Calculated properties

## the reaction Si3H8* → SiH3SiHSiH3* + H* on Co/Si-terminated CoSi(100) precovered with 3.4 CO per nm², 1.17 nm² cell
rev-vdW-DF2 results
remark: this method missed its lab check on clean surfaces' barriers; the barrier may be too low, as DFT didn't follow the whole path
transition-state energy referenced to the vapor-phase reactant: -2.28 eV

## amorphous HfO2 with 6.7 OH groups/nm², Al atom (in C4H10AlO; bonded to O and C, and to 2 O of the surface) of the adsorbed product of the step O-H* + AlMe2(OiPr) → O-AlMe(OiPr)* + CH4, at a coverage of 0.84/nm²
r2SCAN ΔSCF on r2SCAN+rVV10 geometries results
remark: not checked against measurements; one small patch, and a learned potential made the glass; the product may have lower forms
Al 2p3/2 XPS chemical shift with respect to Al bound to O and 2 C in gas-phase dimethylaluminium isopropoxide: -1.48 eV
initial-state part of the Al 2p3/2 shift (relative to Al bonded to O and 2 C in gaseous AlMe2(OiPr)): -0.39 eV
final-state (screening) contribution to the Al 2p3/2 core-level binding-energy shift relative to Al bonded to O and 2 C in gaseous AlMe2(OiPr): -1.09 eV

## a-InZnO (In:Zn = 1:3), O atom (bonded to 1 In and 3 Zn at 1.90 to 2.44 Å), pristine, quenched model 7
HSE06 on r2SCAN geometries results
remark: such values missed their lab check; a learned potential made the glass
¹⁷O NMR quadrupolar coupling parameter C_Q: 3.46 MHz

## monoclinic ZrO2 (space group P21/c), Sr on Zr's site next to a vacancy of O, charge +1, spin 1/2, on the O site with 3 Zr at a mean 2.09 Å, about C1 symmetry, nucleus: O with 3 Zr at 2.04 to 2.11 Å, 2.7 Å from the atom with the most spin
DD-PBE0 on HSE06 geometries results
remark: this charge is never the stable one
¹⁷O isotropic hyperfine coupling constant: -3.93 MHz
anisotropic ¹⁷O hyperfine coupling constant b (A∥ = a + 2b): -3.84 MHz
oxygen-17 quadrupole coupling constant (QCC): -0.76 MHz
atomic spin population (Voronoi partitioning): 0.020 electrons

## layered hexagonal (held flat) AlN with Ca on 8.33% of the cation sites and Ti on 8.33% of the cation sites, clamped to the wurtzite phase's (0001) plane at -2% biaxial strain, one quasi-random Al40Ca4Ti4N48 cell
r2SCAN+rVV10 results
mean atomic charge of Al from Bader analysis: 2.52 e
mean atomic charge of Ca from Bader analysis: 1.33 e
mean atomic charge of Ti from Bader analysis: 2.05 e
mean atomic charge of N from Bader analysis: -2.38 e

## a bilayer of WSSe (S-W-Se from the bottom) on WSSe (Se-W-S from the bottom) in AbA BcB stacking, at +2% biaxial strain, sites lettered from the bottom, anions in capitals
HSE06 on r2SCAN+rVV10 geometries results
remark: not checked against measurements
calculated band gap: 1.17 eV

## GaN(0001), with three F for every four top Ga atoms, reaction Ga(OCH3)* + F* + Si(CH3)3(OCH3)(g) → Ga(OCH3)2* + SiF(CH3)3(g) at a top Ga atom (originally bonded to 3 N and 3 F), 1.40 nm² cell
r2SCAN+rVV10 results
remark: not checked against measurements; the polar slab has an unscreened field
reaction energy of the ligand uptake step: -0.70 eV

## Ta (tantalum metal) (space group Im-3m, no. 229), S solute substituting for Ta at the 71° mixed dislocation with Burgers vector 1/2⟨111⟩, slip vector 1/2⟨111⟩ on (110), line sense along ⟨111⟩, one defect per 8.5 Å of dislocation length
GGA-PBEsol results
nearest-neighbor distance of S in the bulk: 2.52 Å
Löwdin atomic charge on S (bulk): -0.01 e

## gaseous As(SMe)3, name: tris(methanethiolato)arsine
binary-encounter-Bethe (BEB) theory on Hartree-Fock orbitals with an ωB97M-V threshold results
remark: not checked against measurements
electron-impact total ionization cross section (TICS) at 10 eV: 0.559 Å²
electron-impact total ionization cross section (TICS) at 12 eV: 2.08 Å²
electron-impact total ionization cross section (TICS) at 15 eV: 5.09 Å²
electron-impact total ionization cross section (TICS) at 20 eV: 10.5 Å²
electron-impact total ionization cross section (TICS) at 30 eV: 17.7 Å²
electron-impact total ionization cross section (TICS) at 50 eV: 22.9 Å²

## reconstructed, unterminated β-Si3N4(0001) slab, one impact of a neutral 25 eV Cl atom, θ = 0° from the surface normal, impact parameter b = 1.78 Å (N, depth 0.8 Å) and 0.46 Å (Si, depth 1.9 Å), T_slab = 0 K, depth = 0 at the topmost host atom, negative above
r2SCAN molecular dynamics results
remark: one trajectory, not a mean
instantaneous depth of the bombarding particle 40.2 fs into the trajectory: 0.62 Å
instantaneous depth of the bombarding particle 57.7 fs into the trajectory: 0.15 Å
instantaneous depth of the bombarding particle 140.1 fs into the trajectory: -1.82 Å
instantaneous depth of the bombarding particle 293.2 fs into the trajectory: -1.94 Å
instantaneous depth of the bombarding particle 461.6 fs into the trajectory: -2.05 Å
instantaneous depth of the bombarding particle 632.8 fs into the trajectory: -1.23 Å

## a-GaZnO (Ga:Zn = 1:1), Ga atom (bonded to 4 O at 1.82 to 1.88 Å) (the highest in coupling of 3 such), pristine, quenched model 4
r²SCAN results
remark: such values missed their lab check; a learned potential made the glass
gallium-71 quadrupolar coupling C_Q: 13.5 MHz
η_Q: 0.87

## In2O3 with an amorphous structure, In atom (bonded to 7 O; to 6 O without the defect; 2.60 Å from the defect) at interstitial H (charge -1; as a hydroxyl; nearest metals In at 2.6 Å, In at 2.7 Å, In at 2.8 Å, In at 2.8 Å and In at 2.9 Å)
r²SCAN results
remark: not checked against measurements; a learned potential made the glass; metals trap two of the electrons, and in HSE06 such forms are almost never as stable as charge +1; includes a lasting rearrangement of the glass; without the cell's charged background, about 0.2 eV higher per unit of positive charge; with the core hole its sign may differ
initial-state In 1s binding energy relative to the average for indium in the defect-free film: -0.01 eV
initial-state In 1s core-level binding energy shift relative to the same atom in the defect-free structure: 0.06 eV

## elementary step AlH(CH3)2* → AlH(CH3)* + CH3* over the Al termination of Al3Ta(110) in the presence of preadsorbed bromine (7.2 atoms/nm²), A = 1.4 nm²
RPBE//rev-vdW-DF2 results
remark: the surface itself rearranges; the layer rearranges into a lower form than its reference; the layer has a lower arrangement that the search missed; counts from the reactant's rearranged layer; the top may be too high, as its layer is in a higher form than the reactant's; may include a further rebuilding of the surface
barrier height from the adsorbed reactant to the transition state: 1.04 eV

## the reaction AlF* + H* → Al* + HF* on Al/Ru-terminated RuAl(110)
rev-vdW-DF2 results
remark: this method puts whole depositions too far uphill
reaction energy with each species adsorbed separately: 2.31 eV

## Cl on the Ru site at the coincidence interface between RuAl(110) and O-terminated α-quartz SiO2(0001), most open Ru site, solute density 1/1.26 nm⁻², coincidence cell 10:6, twist 0°, ε(SiO2) = 1.1%, -1%
r²SCAN results
remark: not checked against measurements; an idealized interface, with no sites tried inside the SiO2; the partner has distorted; the host has moments that may be an artifact; the interface was relaxed in a higher electronic state; the solute relaxes over 1 Å off that site
energy of the segregated solute minus that of the solute on a substitutional site in bulk RuAl: -4.62 eV

## a-In–Ga–Zn–O with cation ratio In:Ga:Zn = 1:4:1, Ga atom (neighbours O at 1.81, 1.86 and 1.87 Å; H at 1.63 Å; nearest metal Ga at 2.95 Å; 1.63 Å from the defect) at an O vacancy holding one H (charge +1; as H on metal; the missing O was bonded to 3 Ga and 1 Zn; nearest metals Ga at 1.8 Å, Ga at 2.0 Å, Ga at 2.4 Å, Zn at 2.6 Å and Ga at 3.6 Å)
LAK ΔSCF on r2SCAN geometries results
remark: not checked against measurements; a learned potential made the glass; without the cell's charged background, about 0.2 eV higher per unit of positive charge
Ga 2p chemical shift in binding energy, referenced to the average of all Ga sites in the defect-free film: 0.03 eV

## Zn/Hf co-substituted GaN in the layered hexagonal phase, kept flat, with cation-site fractions of 8.33% and 8.33%, respectively, +2% biaxial strain relative to the wurtzite phase's (0001) plane, one Ga40Zn4Hf4N48 SQS cell
r2SCAN+rVV10 results
effective coordination number of Ga: 3.3
mean Ga bond length: 1.902 Å
effective coordination number of Zn: 3.1
mean Zn bond length: 1.959 Å
effective coordination number of Hf: 4.2
mean Hf bond length: 2.050 Å

## gaseous Nb(SiMe3)Cl4, name: tetrachloro(trimethylsilyl)niobium
ωB97X-D3(BJ) results
maximum Cl-Nb-Si angle: 115 deg

## amorphous-phase Al2O3, one triplet O2 molecule, at one supercell's bottleneck, with a closest O–Al contact of 2.02 Å and its centre 1.63 Å from the nearest atom of the empty host
transition-state theory on r2SCAN+rVV10 results
remark: not checked against measurements; a learned potential made the glass; bonds of the glass change; the search can miss sites where the gas takes an electron or reacts; for the intact gas, which may also react with the glass; what the saddle joins is unconfirmed; the gas is partly an ion, which semilocal DFT favours; some of the gas's spin passes to the glass; the barrier is only a lower bound for its path; a lower path may be missing; the top is approximate, as no saddle converged; uncertain by an order of magnitude or more; a real film may be far more permeable
log10 of that cell's dilute-gas permeability in mol/(m s Pa) at 25 °C: -89.5
log10 of that cell's dilute-gas permeability in mol/(m s Pa) at 200 °C: -62.4
log10 of that cell's dilute-gas permeability in mol/(m s Pa) at 400 °C: -48.6

## wurtzite AlN (space group P63mc), Ga on Al's site next to Si on Al's site, charge +1, atom: Si with 4 N at 1.77 to 1.78 Å, part of the defect
r2SCAN ΔSCF results
remark: such values missed their lab check; the frozen core may make Si's shifts 10 to 20% too large
Si 2p XPS chemical shift vs. Si on the Al site (q = +1): -0.05 eV
initial-state component of the Si 2p XPS chemical shift, referenced to silicon substituting for aluminum in the +1 charge state: -0.05 eV
final-state screening term in ΔE_B(Si 2p) relative to Si_Al(q = +1): 0.00 eV

## short-circuited asymmetric capacitor of tetragonal BaTiO3 (001) (P4mm) on SrRuO3(001) with SrO termination, topped by Ir(001), N = 17 cation planes, TiO2 termination, cubic-perovskite SrRuO3 and fcc Ir strained into registry with the film, abrupt monodomain model, down-polarized
LDA on r2SCAN+rVV10 geometries results
remark: not checked against measurements; sensitive to spin; a band edge is near the Fermi level in r2SCAN+rVV10, so carriers may spill into the film
through-thickness electric field in the film (positive along P, negative against it): -1.0 MV/cm

## HfC (space group Fm-3m), Sc on Hf's site, rich limits set by the pure elements or spontaneous vacancies, ignoring other compounds
PBEsol on r2SCAN geometries results
remark: not checked against measurements
Sc impurity formation energy in the Hf-rich limit, referenced to bulk Sc: 0.29 eV
Sc impurity formation energy in the C-rich limit, referenced to bulk Sc: -0.93 eV

## fcc platinum, sulfur on a lattice site (S_Pt)
RPBE results
remark: the same calculation in PBEsol missed its lab check
lowest principal value of the force dipole tensor (positive when it dilates the crystal): 3.9 eV
middle principal value of the elastic dipole tensor P_ij (positive = expands the crystal): 5.4 eV
largest principal value of the elastic dipole tensor (positive for lattice expansion): 5.4 eV

## wet HF etching of the Si–O bond in Si(CH3)2–O of the cyclic organosilicate low-k model Si(CH3)2O(SiH2O)3, aqueous, 3 extra explicit H2O, [etchant] = 1 M, associative pathway
PBE0-D3(BJ)/SMD//B3LYP-D4 results
remark: this method missed its lab check
G_rel of the reactant complex (RC) at 25 °C, with the infinitely separated reactants set to zero: 30.2 kJ mol⁻¹
Gibbs free energy of the intermediate (adduct) relative to the separated reactants at 25 °C: 99.0 kJ mol⁻¹
product-complex free energy at 25 °C, referenced to the free reactants: 19.8 kJ mol⁻¹

## MoOCl3(ads) on NH-precovered Mo(110) with a NH areal density of 10.7 × 10^14 cm⁻², A = 1.12 nm²
r2SCAN+rVV10//rev-vdW-DF2 results
remark: the same calculation in rev-vdW-DF2 missed its lab check on clean surfaces; the layer rearranges into a higher form than its reference, and a lower one may exist; it may split as it lands
E_ad (negative = bound): -3.17 eV

## thermal Ir ALD (Ir(C2H4)2(acac) + O2) on Ir(211), doses: 10 Pa for 2 s then 100 Pa for 10 s, with 5 s purges, acac: acetylacetonate
a mean-field microkinetic model on r2SCAN+rVV10//rev-vdW-DF2 (worse than guessing on published processes) results
remark: this model missed its lab check; every site acts as a step edge in the model; the model has no sink for the precursor's carbon, so any that stays limits growth; no sign that the precursor is stable; crowding rests on a rough rule
upper edge of the ALD window within the scanned range of 50 to 400 °C: 400 °C

## wurtzite zinc(II) oxide (space group P63mc, no. 186), iridium incorporated on the zinc sublattice (Ir_Zn), charge +1, spin 1, about Cs symmetry, nucleus: O with 4 Zn at 1.95 to 1.97 Å, 4.97 Å from the atom with the most spin, mean of 2 alike
DD-PBE0 on HSE06 geometries results
¹⁷O isotropic hyperfine coupling constant: -2.17 MHz
anisotropic ¹⁷O hyperfine coupling constant b (A∥ = a + 2b): -0.46 MHz
oxygen-17 quadrupole coupling constant (QCC): -0.45 MHz
atomic spin population (Voronoi partitioning): 0.005 electrons

## polar Pca2₁ phase of HfO2 with 6.25 cat.% Y and 6.25 cat.% Ta, in-plane cell vectors of the polar phase's (001) plane scaled by 0% biaxial strain, own orientation of lowest energy, one special quasi-random Hf28Y2Ta2O64 cell
LDA results
remark: not checked against measurements
energy relative to the polar o-phase (Pca2_1) film: 0.0 meV per formula unit

## a-In–Ga–Zn–O with cation ratio In:Ga:Zn = 1:2:1, O atom (bonded to 1 In and 2 Ga; 3.76 Å from the defect) at interstitial H (charge +1; as a hydroxyl; nearest metals Ga at 2.4 Å, Zn at 2.6 Å, Ga at 2.7 Å, Ga at 3.3 Å and In at 3.4 Å)
r²SCAN results
remark: not checked against measurements; a learned potential made the glass; without the cell's charged background, about 0.2 eV higher per unit of positive charge; with the core hole its sign may differ
initial-state O 1s binding energy relative to the average for oxygen in the defect-free film: 0.81 eV
initial-state O 1s core-level binding energy shift relative to the same atom in the defect-free structure: 0.23 eV

## a-In–Ga–Zn–O with cation ratio In:Ga:Zn = 10:1:1, In atom (bonded to 5 O; 3.65 Å from the defect) at an O vacancy holding one H (charge -1; as H on metal; the missing O was bonded to 3 In; nearest metals In at 1.8 Å, In at 2.2 Å, In at 2.2 Å, In at 2.9 Å and In at 3.6 Å)
r²SCAN results
remark: not checked against measurements; a learned potential made the glass; it may ionize in a larger cell; metals trap two of the electrons, and in HSE06 such forms are almost never as stable as charge +1; without the cell's charged background, about 0.2 eV higher per unit of positive charge; with the core hole its sign may differ
initial-state In 1s binding energy relative to the average for indium in the defect-free film: 0.07 eV
initial-state In 1s core-level binding energy shift relative to the same atom in the defect-free structure: -0.05 eV

## a Si vacancy near the interface of SiO2 on relaxed Si0.25Ge0.75(001), 0.2 Å into the amorphous SiO2 from interface 1, at a site bonded to 2 O + 2 Si
HSE results
remark: one site in one model; a metastable level; the defect moves or rebonds away from this site; includes a wider rearrangement of the stack; not converged with the cell's size; this method missed its lab check
thermodynamic charge transition level ε(-1/-2) referenced to the Si0.25Ge0.75 valence band maximum: 0.56 eV
distance below the Si0.25Ge0.75 CBM of the Fermi level at which charge states -1 and -2 have equal formation energy: 0.27 eV
E(-1/-2) − E_V, with E_V of amorphous SiO2: 4.91 eV
CTL (-1/-2) depth below the a-SiO2 CBM: 2.56 eV

## amorphous InGaZnO4 with 6.9 OH/nm², band of the antisymmetric Mo-O stretch of O bonded to Ga and Mo (mixed with the Ga-O stretch of O bonded to Ga and Mo; one mode per cell) at the reacting site after the step O-H* + O-MoO2Cl* → (O)2MoO2* + HCl (earlier: MoO2Cl2 binds at O-H and loses Cl as HCl), simulation cell of 1.2 nm²
GGA-PBEsol results
remark: not checked against measurements; one small patch, and a learned potential made the glass; the product may have lower forms
IR intensity per cell with the field normal to the surface: 11 km/mol